Relaxed structures from a DFT study of In on Al's site at the Al core of the 30° Shockley partial in AlAs (F-43m)

They can include metastable forms and reference structures, such as a clean host or a free molecule. Learned potentials proposed many of the starting structures, and made any amorphous part.

The defect in the dipole's cell (Al287As288In), relaxed in r2SCAN:
576
Lattice="21.4726 -19.6914 0.9582 20.3661 19.6914 -0.876 0 0 16.0645" pbc="T T T"
As 12.514 9.42 -0.377
Al 14.852 10.229 -0.254
Al 28.768 10.238 -0.315
As 17.218 6.141 -0.206
As 24.186 6.131 -0.177
Al 26.499 6.945 -0.233
Al 19.543 6.952 -0.174
As 19.515 9.409 -0.187
As 26.465 9.402 -0.236
Al 21.835 10.223 -0.182
As 14.878 12.692 -0.228
Al 17.211 13.509 -0.154
Al 24.149 13.498 -0.177
Al 24.256 3.674 -0.12
As 21.835 12.682 -0.147
As 17.277 15.969 -0.065
As 24.172 15.958 -0.101
Al 15.238 0.418 0.037
Al 22.064 0.399 0.027
Al 19.61 16.806 -0.042
As 12.994 -0.459 0.125
Al 26.904 -2.863 0.224
Al 13.015 -2.923 0.28
As 29.342 -6.954 0.384
As 31.701 -3.599 0.373
Al 10.743 -6.308 0.464
Al 31.673 -6.083 0.474
As 10.779 -3.896 0.469
As 8.4 -7.011 0.592
Al 6.103 -2.899 0.71
Al 34.071 -2.842 0.817
As 6.153 -0.426 0.85
Al 3.914 0.445 0.956
As 41.289 -0.422 1.063
Al 38.988 0.41 1.126
As 34.33 -0.423 1.191
As 4.238 2.888 1.206
Al 6.597 3.689 1.271
As 6.655 6.149 1.372
Al 34.561 3.771 1.464
As 34.599 6.218 1.507
As 32.241 3.133 1.616
Al 9.001 6.937 1.553
Al 11.347 10.266 1.609
As 11.441 2.821 1.664
As 13.707 6.14 1.708
Al 29.954 7.012 1.656
As 29.937 9.458 1.675
As 9.599 -0.613 1.756
Al 13.764 3.682 1.783
Al 27.723 3.681 1.826
As 20.708 6.133 1.842
As 27.664 6.142 1.769
Al 23.026 6.946 1.831
Al 16.04 6.954 1.789
As 16.024 9.413 1.766
As 22.993 9.404 1.821
Al 18.352 10.228 1.819
Al 25.308 10.217 1.781
As 25.299 12.674 1.813
As 29.941 -0.503 1.91
As 18.457 2.861 1.891
As 25.419 2.857 1.893
Al 20.776 3.676 1.902
As 18.366 12.688 1.856
Al 20.689 13.509 1.872
Al 23.061 16.804 1.935
As 23.25 -0.423 2.037
Al 25.556 0.4 2.002
As 20.742 15.969 1.958
As 16.303 -0.414 2.1
Al 11.788 0.406 2.053
Al 18.606 0.409 2.053
As 18.762 -16.818 2.204
Al 21.076 -15.988 2.167
As 21.143 -13.528 2.245
Al 21.139 -6.148 2.249
As 21.078 -3.691 2.179
Al 16.437 -2.871 2.209
Al 23.395 -2.877 2.182
Al 16.537 -12.678 2.304
Al 23.465 -12.71 2.254
As 23.487 -10.251 2.281
As 16.536 -10.225 2.33
Al 18.848 -9.417 2.284
Al 25.814 -9.439 2.325
As 18.823 -6.96 2.267
As 25.801 -6.982 2.296
Al 14.18 -6.165 2.349
As 14.139 -3.705 2.307
As 28.078 -3.718 2.273
Al 30.399 -2.866 2.303
Al 28.128 -6.168 2.368
Al 9.565 -3.014 2.396
In 32.213 0.641 2.384
As 30.496 -10.277 2.468
Al 11.894 -9.45 2.463
As 11.88 -7.002 2.495
As 32.84 -6.947 2.515
Al 7.239 -6.204 2.612
Al 35.186 -6.166 2.732
As 7.255 -3.753 2.667
Al 7.503 0.417 2.736
As 35.244 -3.708 2.822
Al 37.597 -2.889 2.912
As 2.849 -0.423 2.973
Al 0.558 0.42 3.032
As 37.846 -0.436 3.122
Al 35.547 0.365 3.207
As 7.82 2.827 3.265
As 35.664 2.852 3.434
Al 33.435 6.998 3.537
Al 10.189 3.594 3.605
As 10.182 6.077 3.59
As 12.514 9.417 3.641
Al 31.139 3.846 3.672
As 31.098 6.276 3.67
Al 12.512 6.942 3.694
Al 28.778 10.248 3.698
As 14.943 2.858 3.83
As 28.892 2.853 3.82
As 17.213 6.133 3.811
As 24.192 6.134 3.837
Al 19.539 6.948 3.843
Al 26.503 6.957 3.78
As 19.516 9.407 3.828
As 26.471 9.414 3.779
Al 14.85 10.231 3.764
Al 21.838 10.225 3.833
As 14.872 12.694 3.793
Al 24.164 13.509 3.838
As 21.947 2.857 3.919
Al 17.277 3.675 3.881
Al 24.256 3.676 3.893
As 21.848 12.687 3.868
Al 17.205 13.508 3.867
As 24.22 15.974 3.913
Al 22.09 0.402 4.034
Al 28.96 0.371 3.967
As 17.263 15.968 3.962
Al 19.593 16.803 3.979
As 19.792 -0.42 4.053
As 26.661 -0.429 4.056
Al 15.083 0.41 4.075
As 22.225 -16.81 4.169
Al 17.6 -15.996 4.226
Al 24.554 -15.982 4.179
As 17.606 -3.696 4.213
As 24.568 -3.702 4.214
Al 19.913 -2.875 4.179
Al 26.89 -2.877 4.247
As 12.746 -0.427 4.189
As 17.67 -13.53 4.297
As 24.628 -13.523 4.265
Al 19.984 -12.707 4.261
Al 26.961 -12.708 4.329
As 20 -10.245 4.29
As 26.996 -10.244 4.346
Al 22.32 -9.429 4.286
As 15.354 -6.973 4.342
As 22.303 -6.97 4.267
Al 17.662 -6.152 4.277
Al 24.627 -6.158 4.291
Al 12.957 -2.882 4.3
As 13.07 -10.25 4.44
Al 15.376 -9.426 4.351
As 29.344 -6.951 4.4
As 31.701 -3.59 4.384
Al 29.332 -9.426 4.453
Al 10.689 -6.147 4.488
Al 31.675 -6.08 4.489
As 10.645 -3.656 4.5
As 8.393 -6.99 4.607
Al 6.175 -2.897 4.721
Al 34.083 -2.856 4.831
As 6.441 -0.431 4.815
Al 4.1 0.414 4.942
Al 32.285 0.661 5.039
As 41.228 -0.425 5.096
Al 38.936 0.413 5.169
As 4.269 2.871 5.212
As 34.442 -0.446 5.264
Al 6.616 3.678 5.27
As 6.665 6.142 5.377
Al 34.576 3.751 5.473
As 34.594 6.201 5.527
Al 9.005 6.937 5.563
Al 11.347 10.268 5.624
As 11.397 2.791 5.704
As 32.277 3.021 5.66
As 13.695 6.121 5.728
Al 29.944 7.028 5.691
As 29.933 9.47 5.698
Al 13.741 3.656 5.809
Al 27.716 3.683 5.813
As 27.658 6.145 5.782
Al 16.032 6.944 5.805
Al 23.027 6.945 5.845
As 16.021 9.405 5.78
As 22.992 9.402 5.837
Al 18.35 10.223 5.834
Al 25.307 10.213 5.798
As 25.294 12.668 5.834
As 18.463 2.861 5.904
As 25.411 2.858 5.906
Al 20.78 3.675 5.917
As 20.71 6.132 5.857
As 18.369 12.683 5.868
Al 20.692 13.507 5.884
Al 23.067 16.809 5.936
As 30.246 -0.376 5.973
Al 18.621 0.408 6.036
Al 25.513 0.4 6.043
As 20.749 15.968 5.964
As 16.324 -0.421 6.053
As 23.219 -0.427 6.07
As 18.748 -16.815 6.221
Al 21.066 -15.984 6.185
As 21.072 -3.695 6.203
Al 16.438 -2.877 6.208
Al 23.388 -2.88 6.204
As 21.14 -13.524 6.262
Al 16.534 -12.688 6.32
Al 23.462 -12.699 6.271
As 23.492 -10.239 6.298
Al 18.845 -9.421 6.304
Al 25.821 -9.425 6.343
As 18.819 -6.964 6.29
As 25.818 -6.962 6.313
Al 14.184 -6.17 6.349
Al 21.135 -6.151 6.27
As 14.14 -3.713 6.285
As 28.118 -3.672 6.286
Al 30.448 -2.808 6.326
Al 11.657 0.391 6.271
As 16.532 -10.232 6.352
Al 11.893 -9.454 6.447
As 11.882 -7.007 6.442
Al 28.149 -6.136 6.382
As 30.498 -10.278 6.482
As 32.838 -6.945 6.531
Al 7.234 -6.216 6.64
Al 9.537 -3.011 6.633
As 7.232 -3.769 6.722
Al 35.182 -6.159 6.755
As 35.229 -3.698 6.858
Al 37.583 -2.881 6.937
As 2.879 -0.415 6.919
Al 0.582 0.42 7.002
Al 7.37 0.442 6.958
As 37.785 -0.423 7.174
As 9.541 -0.604 7.255
Al 35.486 0.429 7.308
As 7.782 2.862 7.302
As 35.669 2.89 7.47
Al 10.167 3.612 7.635
As 10.175 6.09 7.609
Al 33.426 7.004 7.552
Al 31.117 3.771 7.675
As 31.108 6.221 7.67
Al 12.509 6.945 7.71
As 12.514 9.42 7.655
Al 28.766 10.241 7.72
As 14.966 2.86 7.843
As 28.852 2.885 7.831
As 17.218 6.14 7.826
Al 26.497 6.945 7.799
As 19.515 9.408 7.845
As 26.464 9.402 7.797
Al 14.852 10.229 7.778
Al 21.835 10.222 7.849
As 14.88 12.692 7.804
Al 29.014 0.434 7.93
As 21.944 2.855 7.938
Al 17.286 3.686 7.892
Al 24.256 3.674 7.912
As 24.185 6.131 7.856
Al 19.543 6.951 7.858
As 21.836 12.681 7.885
Al 17.213 13.508 7.879
Al 24.15 13.498 7.854
As 24.173 15.957 7.931
As 26.716 -0.414 8.037
As 17.28 15.968 7.968
Al 19.612 16.805 7.99
As 19.753 -0.417 8.079
Al 15.237 0.417 8.069
Al 22.061 0.399 8.063
As 22.232 -16.81 8.176
Al 24.562 -15.983 8.182
As 17.587 -3.69 8.231
As 24.581 -3.692 8.228
Al 19.898 -2.872 8.197
As 12.993 -0.46 8.157
Al 17.611 -15.988 8.252
As 17.672 -13.524 8.317
As 24.631 -13.523 8.272
Al 19.986 -12.704 8.279
Al 26.967 -12.717 8.339
As 20.005 -10.243 8.306
Al 22.324 -9.425 8.304
As 22.31 -6.966 8.282
Al 24.634 -6.15 8.306
Al 17.65 -6.149 8.295
Al 13.015 -2.923 8.312
Al 26.905 -2.864 8.258
As 26.997 -10.25 8.36
Al 15.363 -9.424 8.368
As 15.337 -6.966 8.361
As 29.342 -6.952 8.416
As 31.693 -3.6 8.407
As 13.048 -10.231 8.456
Al 29.331 -9.428 8.467
Al 10.743 -6.308 8.496
Al 31.672 -6.084 8.507
As 10.778 -3.896 8.502
As 8.399 -7.009 8.625
Al 6.103 -2.898 8.742
Al 34.05 -2.82 8.858
As 6.155 -0.425 8.881
Al 3.917 0.446 8.988
As 41.29 -0.423 9.096
Al 38.99 0.41 9.161
As 4.24 2.889 9.237
As 34.213 -0.375 9.252
Al 6.598 3.689 9.303
As 6.656 6.15 9.405
Al 34.547 3.749 9.504
As 34.585 6.199 9.541
Al 9.001 6.938 9.586
Al 11.348 10.267 9.641
As 11.441 2.821 9.696
As 32.239 3.022 9.666
As 13.708 6.14 9.74
Al 29.952 7.012 9.69
As 29.936 9.458 9.708
As 9.6 -0.613 9.788
Al 13.764 3.681 9.815
As 27.661 6.144 9.801
Al 16.041 6.953 9.821
As 16.025 9.412 9.797
Al 25.307 10.218 9.813
As 25.299 12.675 9.846
As 18.456 2.861 9.923
As 25.418 2.858 9.926
Al 20.775 3.677 9.934
Al 27.722 3.682 9.86
As 20.706 6.133 9.874
Al 23.024 6.947 9.863
As 22.992 9.405 9.853
Al 18.353 10.227 9.851
As 18.368 12.687 9.887
Al 20.69 13.508 9.904
As 30.08 -0.43 9.956
Al 25.556 0.401 10.04
As 20.744 15.968 9.989
Al 23.062 16.804 9.967
As 16.301 -0.415 10.133
As 23.25 -0.422 10.071
Al 11.788 0.406 10.085
Al 18.603 0.409 10.085
As 18.765 -16.817 10.237
Al 21.078 -15.986 10.199
As 21.078 -3.692 10.212
Al 16.436 -2.872 10.241
Al 23.395 -2.876 10.216
As 21.145 -13.525 10.277
Al 16.527 -12.69 10.337
Al 23.467 -12.706 10.286
As 23.492 -10.246 10.314
Al 18.844 -9.421 10.317
As 18.822 -6.964 10.299
As 25.812 -6.97 10.329
Al 21.138 -6.149 10.282
As 14.138 -3.706 10.339
As 28.097 -3.689 10.306
Al 30.421 -2.832 10.343
Al 32.214 0.67 10.336
As 16.531 -10.234 10.363
Al 25.819 -9.43 10.357
Al 14.18 -6.166 10.382
Al 28.14 -6.147 10.4
Al 9.565 -3.014 10.428
As 30.497 -10.276 10.5
Al 11.893 -9.451 10.495
As 11.879 -7.002 10.527
As 32.842 -6.946 10.546
Al 7.238 -6.202 10.644
As 7.254 -3.751 10.7
Al 35.187 -6.159 10.759
As 35.244 -3.698 10.845
Al 7.504 0.417 10.768
Al 37.599 -2.886 10.94
As 2.853 -0.423 11.004
As 37.825 -0.431 11.143
Al 0.563 0.42 11.061
Al 35.521 0.373 11.239
As 7.821 2.827 11.297
As 35.668 2.856 11.471
Al 10.19 3.594 11.637
As 10.183 6.077 11.622
Al 33.431 6.997 11.569
Al 31.144 3.826 11.706
As 31.101 6.26 11.692
Al 12.512 6.942 11.726
As 12.514 9.417 11.672
Al 28.775 10.253 11.728
As 17.212 6.133 11.844
Al 26.5 6.958 11.812
As 26.47 9.416 11.811
Al 14.85 10.231 11.793
As 14.873 12.694 11.818
As 14.943 2.858 11.863
As 28.888 2.86 11.856
Al 17.276 3.676 11.913
Al 24.253 3.678 11.925
As 24.189 6.136 11.869
Al 19.539 6.948 11.876
As 19.516 9.408 11.861
Al 21.838 10.226 11.866
As 21.847 12.687 11.901
Al 17.206 13.509 11.897
Al 24.164 13.509 11.87
As 24.22 15.974 11.946
Al 28.992 0.381 12
As 21.945 2.858 11.95
As 17.264 15.969 11.989
Al 19.594 16.803 12.008
As 19.788 -0.42 12.084
As 26.686 -0.421 12.079
Al 15.082 0.41 12.108
Al 22.085 0.402 12.064
As 22.228 -16.81 12.2
Al 24.556 -15.98 12.211
As 17.605 -3.696 12.245
As 24.574 -3.697 12.246
Al 19.912 -2.875 12.211
As 12.746 -0.427 12.222
Al 17.604 -15.994 12.258
As 17.67 -13.528 12.33
As 24.63 -13.521 12.297
Al 19.984 -12.706 12.293
As 20.001 -10.244 12.322
Al 22.322 -9.426 12.318
As 22.306 -6.967 12.299
Al 17.661 -6.153 12.309
Al 24.631 -6.154 12.323
Al 12.957 -2.882 12.332
Al 26.897 -2.868 12.282
Al 26.962 -12.706 12.361
As 26.997 -10.241 12.378
Al 15.374 -9.428 12.383
As 15.353 -6.974 12.373
As 29.347 -6.946 12.432
As 31.709 -3.588 12.416
As 13.069 -10.252 12.471
Al 29.333 -9.422 12.484
Al 10.688 -6.147 12.519
Al 31.677 -6.077 12.521
As 10.645 -3.655 12.533
As 8.392 -6.987 12.638
Al 6.175 -2.897 12.754
As 6.441 -0.431 12.848
Al 34.09 -2.851 12.859
Al 32.286 0.67 12.926
Al 4.1 0.414 12.975
As 41.23 -0.425 13.119
Al 38.938 0.414 13.185
As 4.269 2.872 13.245
As 34.429 -0.442 13.283
Al 6.616 3.678 13.303
As 6.665 6.142 13.408
Al 34.572 3.757 13.503
As 34.594 6.206 13.559
Al 9.005 6.937 13.594
As 11.396 2.791 13.737
As 32.283 3.003 13.684
Al 29.943 7.031 13.71
As 29.932 9.472 13.723
Al 11.347 10.268 13.656
Al 13.74 3.656 13.841
Al 27.711 3.687 13.847
As 13.695 6.121 13.76
As 27.657 6.148 13.812
Al 16.032 6.945 13.837
As 16.02 9.406 13.812
Al 25.306 10.213 13.83
As 18.463 2.861 13.936
As 25.408 2.86 13.936
Al 20.78 3.676 13.949
As 20.709 6.132 13.889
Al 23.027 6.945 13.878
As 22.992 9.402 13.87
Al 18.35 10.224 13.866
As 18.368 12.684 13.9
As 25.294 12.669 13.867
Al 20.691 13.508 13.916
As 30.279 -0.363 13.996
As 20.748 15.969 13.996
Al 23.066 16.809 13.968
As 16.323 -0.421 14.085
As 23.219 -0.427 14.094
Al 18.62 0.408 14.068
Al 25.513 0.402 14.06
Al 21.068 -15.983 14.216
As 21.073 -3.694 14.234
Al 16.438 -2.876 14.24
Al 23.389 -2.879 14.234
As 18.752 -16.814 14.251
As 21.142 -13.523 14.293
Al 23.464 -12.698 14.303
As 23.493 -10.238 14.329
Al 18.846 -9.42 14.336
As 18.82 -6.963 14.321
As 25.821 -6.96 14.345
Al 21.136 -6.15 14.301
As 14.14 -3.713 14.316
As 28.125 -3.666 14.319
Al 11.657 0.392 14.304
Al 16.534 -12.686 14.353
As 16.533 -10.23 14.384
Al 25.822 -9.423 14.375
Al 14.184 -6.17 14.381
Al 28.152 -6.132 14.416
Al 30.455 -2.794 14.356
As 30.498 -10.278 14.513
Al 11.893 -9.452 14.477
As 11.882 -7.006 14.473
As 32.839 -6.946 14.562
Al 7.234 -6.216 14.673
Al 9.536 -3.011 14.665
Al 35.185 -6.166 14.781
As 7.231 -3.769 14.755
As 35.238 -3.709 14.877
As 2.877 -0.415 14.95
Al 37.586 -2.88 14.966
Al 0.578 0.42 15.031
Al 7.37 0.442 14.991
As 37.801 -0.422 15.19
As 9.541 -0.604 15.288
Al 35.509 0.437 15.306
As 7.782 2.862 15.334
As 35.673 2.897 15.495
As 10.174 6.09 15.641
Al 33.427 7.009 15.583
Al 10.166 3.612 15.668
Al 31.11 3.787 15.679
As 31.105 6.234 15.688
Al 12.508 6.945 15.742
Al 29.005 0.435 15.931
As 14.966 2.86 15.876
As 28.852 2.886 15.86
Al 17.287 3.687 15.925
As 21.945 2.855 15.97
As 19.755 -0.417 16.11
As 26.706 -0.413 16.053
As 22.232 -16.811 16.208
Al 24.562 -15.984 16.215
Al 19.899 -2.872 16.228
Al 17.613 -15.985 16.28
As 17.675 -13.521 16.348
As 24.631 -13.524 16.304
Al 19.988 -12.702 16.31
As 20.006 -10.242 16.338
Al 22.325 -9.425 16.335
As 22.31 -6.966 16.314
Al 24.633 -6.151 16.337
Al 17.651 -6.147 16.327
As 17.588 -3.689 16.263
As 24.581 -3.693 16.258
Al 26.966 -12.718 16.37
As 26.997 -10.251 16.392
Al 15.364 -9.421 16.399
As 15.338 -6.964 16.392
As 13.049 -10.226 16.487
Al 29.331 -9.429 16.498
